## AuBe12 (space group I4/mmm, no. 139), Ag on the Au site (AgAu), sublattice concentration 1/4
GGA-PBEsol results
DOS within ~0.4 eV of EF: 0.240 states/eV per atom

## Co2Y4Mg3 (space group P2/m, no. 10)
HSE results
theoretical bandgap energy: 0.00 eV

## Hf3WScY2N8 (space group C2/m, no. 12)
GGA-PBEsol results
DOS within ~0.4 eV of EF: 0.290 states/eV per atom
formation energy referenced to the R-3m phases of Sc3WHf3N8 and Y3WHf3N8: 15.56 meV/atom

## zinc-blende ZnSe (space group F-43m), Ni substituting for Zn, 12.5% Ni
AK13 results
theoretical largest gap near EF: 1.618 eV
theoretical E_LUMO − E_HOMO: 0.000 eV
experiment: undoped ZnSe (sphalerite, F-43m): band gap 2.58 eV (at Γ)